Calculated properties

Within PBE0+D3(BJ), a neutral Ag vacancy in AgReO4 (I41/a) (48-atom cell) is found to have a net spin magnetic moment per cell of 1 μB and a largest local magnetic moment (spin contribution) of 0.143 μB.

Within LDA, 4H-gold (#194) is found to have a DOS near EF (about ±0.4 eV) of 0.286 states/eV per atom.

Within MACE-MPA-0 (machine-learned potential), Al_Sn (site 2 of 2) in ordered Sn0.5Ge0.25Si0.25O2 (#35) (substitution level 1/4) is found to have a substitution energy E_sub of -2.50 eV.

Within revPBE, a (110) film of Al2Cu (about 12 Å thick, with Pt for the outermost Al) is found to have a DOS near EF (about ±0.2 eV) of 0.319 states/eV per atom.

The (100) surface of PbGeSSe (Pmn21) (6.0 Å film) was studied in revPBE (remark: doubtful: it includes the strain energy of another functional's geometry), where its surface energy γ equals 0.25 J m-2.

W2Mo2SeTe7 (P3m1) was studied in rev-vdW-DF2, where its computed largest energy gap near the Fermi level equals 0.528 eV and its computed HOMO-LUMO gap equals 0.528 eV.

Within LDA, yttrium dodecaboride (YB12) (#225) (remark: doubtful: it includes the strain energy of another functional's geometry) is found to have an enthalpy of formation of -0.26 eV/atom.

Within GGA-PBEsol, neutral F_i in ordered In0.25Ga0.75As (#160) (32 atoms per supercell) is found to have a maximum host-atom displacement of 0.288 Å.